Q: What does r2SCANh give for AuSc31Se32S16 [C2/m]?
A: The E_f is -2.02 eV atom⁻¹.

Task: estimate the r2SCAN+rVV10 result for BaLaSb [I4/mmm].
Answer: volumetric mass density 5.81 g/cc, energy relative to the most stable decomposition products 24 meV per atom, cohesive energy 4.17 eV atom⁻¹ and D(E_F) 0.93 per eV per atom